Computed values

With DD-PBE0 on HSE06 geometries, we obtain for a complex of a magnesium-on-aluminum substitution and a magnesium-on-aluminum substitution in AlN (charge -1, spin 1/2, about Cs symmetry, nucleus: Mg with 4 N at 2.00 to 2.07 Å, part of the defect, 2.07 Å from the atom with the most spin) (remark: the isotropic part lacks core polarization) an isotropic part of the ²⁵Mg hyperfine tensor of 4.59 MHz and an axial component b of the ²⁵Mg hyperfine tensor (A_∥ = A_iso + 2b) of -1.20 MHz.
With PBEsol on HSE06 geometries, we obtain for a complex of a gallium-on-magnesium substitution and a gallium-on-magnesium substitution in MgO (charge -1, spin 1/2, about C2h symmetry, nucleus: Mg with 6 O at 2.07 to 2.12 Å, 4.23 Å from the atom with the most spin, mean of 2 alike) (remark: this charge is never the stable one; the isotropic part lacks core polarization) an isotropic part of the ²⁵Mg hyperfine tensor of -2.65 MHz and an axial component b of the ²⁵Mg hyperfine tensor (A_∥ = A_iso + 2b) of -0.19 MHz.
With PBEsol on HSE06 geometries, we obtain for a complex of a missing aluminum atom and a magnesium-on-aluminum substitution in θ-Al2O3 (charge -1, spin 3/2, on the Al site with 4 O at a mean 1.77 Å and the Al site with 6 O at a mean 1.93 Å, about Cs symmetry, nucleus: Mg with 6 O at 1.99 to 2.15 Å, part of the defect, 3.56 Å from the atom with the most spin) (remark: the ground state is unsure; the isotropic part lacks core polarization) an isotropic part of the ²⁵Mg hyperfine tensor of 0.28 MHz and an axial component b of the ²⁵Mg hyperfine tensor (A_∥ = A_iso + 2b) of -0.06 MHz.
With HSE06, we obtain for a complex of a scandium-on-hafnium substitution and a magnesium-on-hafnium substitution in HfO2 in #29 (charge 0, spin 1/2, about C1 symmetry, nucleus: Mg with 7 O at 1.98 to 2.43 Å, part of the defect, 2.43 Å from the atom with the most spin) (remark: a lower, rearranged state exists; the electron may be partly the host's own; the isotropic part lacks core polarization) an isotropic part of the ²⁵Mg hyperfine tensor of 0.93 MHz and an axial component b of the ²⁵Mg hyperfine tensor (A_∥ = A_iso + 2b) of -0.24 MHz.
With r²SCAN on HSE06 geometries, we obtain for a complex of a sulfur-on-carbon substitution and a magnesium-on-silicon substitution in 4H-SiC (4H polytype, charge +1, spin 1/2, on the quasi-cubic site of C and the quasi-cubic site of Si, about C1 symmetry, nucleus: Mg with 4 C at 2.02 to 2.57 Å and 1 S at 2.36 Å, part of the defect, 2.1 Å from the atom with the most spin) (remark: rough, as it's sensitive to the k-mesh; the isotropic part lacks core polarization) an isotropic part of the ²⁵Mg hyperfine tensor of 4.49 MHz and an axial component b of the ²⁵Mg hyperfine tensor (A_∥ = A_iso + 2b) of -3.54 MHz.
With PBEsol on HSE06 geometries, we obtain for a complex of a phosphorus-on-silicon substitution and a magnesium-on-silicon substitution in beta-Si3N4 in #176 (charge +1, spin 1, about C1 symmetry, nucleus: Mg with 4 N at 1.91 to 1.98 Å, part of the defect, 1.98 Å from the atom with the most spin) (remark: the isotropic part lacks core polarization) an isotropic part of the ²⁵Mg hyperfine tensor of 2.09 MHz and an axial component b of the ²⁵Mg hyperfine tensor (A_∥ = A_iso + 2b) of 0.06 MHz.